First-principles data

Formula & Symmetry & Case & Functional & Remark & Result \\
\hline
α-cristobalite SiO$_{2}$(101) slab with single (Q3) silanols at a coverage of 4.9 nm⁻² & - & surface O atom (bonded to H and Si, and to La of the adsorbate; donating an H bond to O; 0.4 Å below the adsorbate-free surface's top heavy atom) beside the adsorbed product of the step La-O-H* + HfCl4 → La-O-HfCl3* + HCl (earlier: LaCp3 binds at O-H and loses Cp as CpH, then H2O replaces the grafted group's Cp with OH, releasing CpH (twice)), surface concentration Γ = 0.61 nm⁻² & r2SCAN on r2SCAN+rVV10 geometries & the product may have lower forms & atoms-in-molecules (AIM) charge on O in the ground state -1.54 e; O Bader charge (core-hole state, incl. hole charge) -0.90 e \\
otherwise Br-terminated Si(001)-(2×1) & - & reaction SiH3CH3(g) → SiH2CH3* + H* (dissociative adsorption) at the two atoms of one dimer (bare Si and bare Si), 2.36 nm² surface cell & r2SCAN+rVV10 & - & d(Si-Si) of the new bond, product 2.37 Å; d_H-Si (new bond, final state) 1.49 Å \\
Pd at the S site of monolayer PdS$_{2}$ in the pentagonal phase (free-standing) & - & - & r2SCAN+rVV10 & such values missed their lab check & (-1/0) charge transition level above the VBM 1.70 eV; (-1/0) charge transition level below the CBM -0.26 eV; (0/-1) charge transition level relative to the vacuum level -4.05 eV \\
a Si dangling bond (backed by two Si and one O) with added F near the interface of Al2O3 on Si(001) & - & 0.6 Å into the Si from interface 2, the lower (001) face of Si against Al2O3 & r2SCAN & one site in one model; shallow levels aren't counted; a lower structure may be missing & single stable charge state over the full range of E$_{F}$ in the Si gap 0.00 e \\
clean TiN(100) surface & - & reaction [C4H7O]* + Hf(NMe2)4 → NMe2* + [C4H7O]Hf(NMe2)3* (Hf(NMe2)4 = tetrakis(dimethylamido)hafnium) at a full inhibitor layer of butanal (bound by butanal → C4H7O* + ½ H2; 5.6 per nm²), less one molecule per cell,, 1.78 nm² supercell & r2SCAN+rVV10 & not checked against measurements & reaction energy before product desorption, relative to the separated reactants 0.45 eV \\
gaseous CoCl2(PH3)⁻ & - & triplet, anion of: dichloro(phosphine)cobalt & ωB97X-D3(BJ) & - & center-to-ligand Co-Cl separation 2.259 Å; distance between Co and P 2.201 Å; Cl-Co-Cl bond angle 144 °; minimum Cl-Co-P angle 106 °; widest angle at cobalt between Co–Cl and Co–P bonds 110 ° \\
bare ruthenium(0001) & - & reaction HfCp(NMe2)3 → C11H22HfN3* + H* (by C-H scission; HfCp(NMe2)3 = (cyclopentadienyl)tris(dimethylamido)hafnium) at a full inhibitor layer of 1,2,4-triazole (bound by triazole → C2H3N3*; 3.8 per nm²), 1.57 nm² supercell & rev-vdW-DF2//r2SCAN+rVV10 & not checked against measurements & transition-state energy relative to the separated reactants 0.45 eV; activation energy E$_{a}$ referenced to the adsorbed state 1.22 eV; ΔE$_{TS}$ = E$_{TS}$(with inhibitor) − E$_{TS}$(without inhibitor), best site on each surface 2.79 eV; reaction energy before product desorption, relative to the separated reactants 0.27 eV \\
Si-rich a-SiN:H with 13 at.% H (Si$_{52}$N$_{56}$H$_{16}$ model) & - & reaction Si-H + HF → Si-F + H2 of one molecule with one Si-H bond, at one 1.48 Å bond picked as typical, with the attacked Si bonded to 1 H, 2 N and 1 Si, and the leaving H to 1 Si & r2SCAN+rVV10 & this method missed its lab check on reaction energies; the glass is a bond-switching model & reaction energy (relative to the gas-phase molecule and pristine glass, by-product in the gas phase, negative if exothermic) -1.35 eV \\
Si(NCO)4 adsorbed on bare Cu(111) & - & coverage 1.14 per nm², intact & r2SCAN+rVV10 & - & smallest interatomic distance between non-bonded adsorbate N and surface Cu atoms 3.00 Å \\
surface reaction Al(CH$_{3}$)$_{2}$Cl_ads → Al(CH$_{3}$)Cl_ads + CH$_{3}$_ads at the Al/Ni-terminated (110) surface of NiAl & - & - & RPBE//rev-vdW-DF2 & this method puts whole depositions too far uphill & energy of reaction with all species adsorbed separately 0.16 eV \\
gaseous IrClBr2 & - & name: dibromochloroiridium & ωB97M-V//ωB97X-D3(BJ) & not checked against measurements & first vertical ionization energy 9.52 eV; vertical electron affinity EA_v 3.32 eV \\
reaction cyclo[CCCCHCHCH]* → CCHCHCHCC* on Si-terminated tetragonal WSi2(112) & - & - & harmonic transition-state theory on r2SCAN+rVV10//rev-vdW-DF2 & the same calculation in rev-vdW-DF2 missed its lab check on barriers; the barrier may be too low, as DFT didn't follow the whole path & log10 of the forward rate constant in s⁻¹ at 200 °C -18.4; log10 of the forward rate constant in s⁻¹ at 300 °C -12.8; log10 of the forward rate constant in s⁻¹ at 400 °C -8.8; log10(k$_{rev}$/s⁻¹) at 300 °C -5.8 \\
amorphous InGaZnO$_{4}$ & - & O atom (bonded to 2 In and 1 Zn; 3.20 Å from the defect) at an O vacancy (charge +2; the missing O was bonded to 2 In, 1 Ga and 1 Zn; nearest metals Zn at 2.5 Å, In at 2.5 Å, Ga at 2.7 Å, In at 2.8 Å and Zn at 3.1 Å) & r2SCAN & such values missed their lab check; a learned potential made the glass & ¹⁷O quadrupolar coupling constant C_Q 5.47 MHz; EFG asymmetry parameter η 0.54 \\
the gas-phase dissociative ionization e⁻ + CF3OCHF2 → CF3O⁺ (much stretched) + CHF2 + 2 e⁻ & - & parent molecule: difluoromethyl trifluoromethyl ether & B2GP-PLYP-D3(BJ)//ωB97X-D3(BJ) & this method's mean absolute error is over its lab check's limit; DFT may falsely share the charge between the ion's pieces & thermochemical reaction threshold ΔE(0 K) 17.16 eV \\
Mo & Im$\bar{3}$m, cubic & substitutional titanium & PBEsol + defect scattering theory & - & residual resistivity per atomic percent in the dilute limit 0.653 μΩ cm per at.% \\
W & Im$\bar{3}$m, cubic & diffusion of the Ge$_{W}$-v$_{W}$ complex, path: the lowest for long-range travel & r2SCAN & the same calculation in PBEsol missed its lab check & pressure derivative of the migration barrier, dE_m/dP 0.4 Å^3; rate of change of the diffusion barrier with equibiaxial tensile strain in the (110) plane, lowest value over orientations -82 meV/%; biaxial strain sensitivity of the activation energy for migration, (110) plane, tension positive, signed maximum over orientations 47 meV/%; minimum strain derivative of the migration barrier over orientations, uniaxial stress along [100] (tensile strain positive) -15 meV/%; maximum strain derivative of the migration barrier over orientations, uniaxial stress along [100] (tensile strain positive) 2 meV/% \\